Computed values

## TiZn$_3$ (P6$_3$/mmc, no. 194)
MS2 results
remark: doubtful: it includes the strain energy of another functional's geometry
ΔE$_f$: -0.21 eV atom⁻¹

## HgPbSn$_2$S$_3$Se (Pm, no. 6)
PET-OMAD-S (machine-learned potential) results
lowest optical-branch frequency at the BZ center (negative for an imaginary mode): 14.01 cm⁻¹

## CsLiSnF$_6$ (P312, no. 149)
DFT-LDA results
calculated E$_g$ (direct): 5.434 eV

## ordered Sn$_{0.4}$Si$_{0.2}$Ge$_{0.4}$ (R3m, no. 160), at 6 GPa
r2SCAN meta-GGA results
volume change: -8.278 %

## Rb$_2$LaBiS$_4$ (P2/m, no. 10)
r2SCAN meta-GGA results
average distance from S to its 6 nearest neighbors: 3.125 Å

## YCdGa (P6$_3$mc, no. 186), at 4 GPa
PET-OMat-S (machine-learned potential) results
lowest optical-branch frequency at the BZ center (negative for an imaginary mode): 101.1 cm⁻¹

## CuPt4 (I4/m), -1.6% biaxial strain in the (001) plane
GGA-PBEsol results
remark: without LO-TO splitting
highest optical phonon frequency at Γ: 197 cm⁻¹

## chalcopyrite-type CuPN$_2$, +2.4% uniaxial deformation along [001]
r2SCAN meta-GGA results
lowest optical-branch frequency at the BZ center (negative for an imaginary mode): 116.9 cm⁻¹
c-axis lattice thermal conductivity at room temperature: 17.56 W/(m·K)

## SO2 (Ima2)
DFT-LDA results
remark: doubtful: it includes the strain energy of another functional's geometry
ΔE$_f$: -1.25 eV atom⁻¹

## MgCdZn2Se4 (I-42m)
DD-RSH-CAM results
calculated VBM–CBM gap: 2.93 eV

## BeCdPb$_2$P$_4$ (I-4, no. 82), in the BeCdSn$_2$P$_4$ lattice
HSE06 hybrid DFT results
calculated VBM–CBM gap: 0.61 eV

## Tl$_2$AlGaS$_4$ (I-42m, no. 121)
vdW-DF results
lowest optical-branch frequency at the BZ center (negative for an imaginary mode): -59.60 cm⁻¹